{"formula": "tetragonal strontium iron oxide SrFeO₂", "sg": "#123", "xc": "r2SCAN+rVV10", "magnetic moment [μB/atom]": 0.90}